First-principles data

Within hybrid DFT (HSE06), a Ga vacancy near the interface of Al2O3 on GaN(0001) (6.1 Å into the GaN from interface 1, the Ga face, (0001), of GaN against Al2O3, at a site bonded to 4 N) (remark: one site in one model; the defect moves or rebonds away from this site; this method missed its lab check) is found to have a +4/+3 CTL relative to the GaN VBM of 0.09 eV, an Ec − E(+4/+3), GaN of 3.12 eV, a +4/+3 trap level above the valence band edge of amorphous Al2O3 of 0.46 eV, an Ec − E(+4/+3), amorphous Al2O3 of 4.98 eV, a +3/0 CTL relative to the GaN VBM of 0.87 eV and an Ec − E(+3/0), GaN of 2.34 eV.
an N vacancy with added F near the interface of pseudomorphic Al0.25Ga0.75N on GaN(0001) (1.6 Å into the GaN from interface 1, the Ga face, (0001), of GaN against Al0.25Ga0.75N) was studied in hybrid DFT (HSE06) (remark: one site in one model; a metastable level; this method missed its lab check), where its +2/+1 CTL relative to the GaN VBM equals 2.90 eV and its +1/0 CTL relative to the GaN VBM equals 2.45 eV.
interstitial H near the interface of SiO2 on the polar faces of GaN (4.8 Å into the GaN from interface 2, the N face, (000-1), of GaN against SiO2, bonded to 1 N at charge +1, bonded to 3 Ga at charge -1) was studied in TASK (remark: one site in one model; the same calculation in HSE06 missed its lab check), where its +1/-1 CTL relative to the GaN VBM equals 2.40 eV.
Within DFT (r2SCAN), near-interface V_N, Si3N4 on the polar faces of GaN (4.0 Å into the amorphous Si3N4 from interface 2, the N face, (000-1), of GaN against Si3N4, at a site bonded to 3 Si) (remark: one site in one model; a metastable level in HSE06; the same calculation in HSE06 missed its lab check) is found to have a +2/+1 CTL relative to the GaN VBM of 0.71 eV.
a near-interface Ga dangling bond with three N back-bonds at Al2SiO5/GaN(0001) (0.8 Å into the GaN from interface 1, the Ga face, (0001), of GaN against Al2SiO5) was studied in hybrid DFT (HSE06) (remark: one site in one model; this method failed its lab check on Si and SiC), where its +1/0 CTL relative to the GaN VBM equals 2.92 eV.